Q: What does DFT (PBEsol) give for the Co-Ga-In compound Co3GaIn3 (R-3m, rhombohedral)?
A: The net magnetic moment is 0.16 μB/atom.

Task: estimate the HSE06 hybrid DFT result for sulfur substituting for arsenic (S_As) in barium silver arsenide BaAg4As2 (P42/mnm, tetragonal) (1 in every 8 substituted).
Answer: density of states within about 0.4 eV of the Fermi level 0.147 states/eV per atom

Task: estimate the HISS result for the (100) surface of CsGdTe4 (P4/nbm) (10.2 Å film).
Answer: theoretical band gap 1.66 eV

Task: estimate the BEEF-vdW result for the (1 0 0) facet of Zr-Ti-Ir compound ZrTi4Ir (C2/m, monoclinic) (8.1 Å slab) (remark: doubtful: it includes the strain energy of another functional's geometry).
Answer: surface energy 2.37 J/m2

Task: estimate the HISS result for the (11-20) facet of rubidium potassium sodium arsenide RbK3Na2As2 (P3m1, trigonal) (13.3 Å slab).
Answer: theoretical band gap 0.56 eV

Q: What does DFT (PBEsol) give for the Mo-Pd-Au compound MoPd2Au2 (P-3m1, trigonal)?
A: The volume is 15.7 Å³/atom.

Q: What does r2SCAN meta-GGA give for the (1 1 0) facet of vanadium titanium silicide VTiSi4 (F222, orthorhombic) (6.0 Å slab) (remark: doubtful: it includes the strain energy of another functional's geometry)?
A: The surface energy is 2.40 J/m2.

Q: What does EV93 give for neutral gallium on the hafnium site (Ga_Hf) in Mg-Hf-Ga compound MgHf2Ga9 (P4/mmm, tetragonal) (simulation box of 24 atoms)?
A: The density of states within about 0.4 eV of the Fermi level is 0.402 states/eV per atom.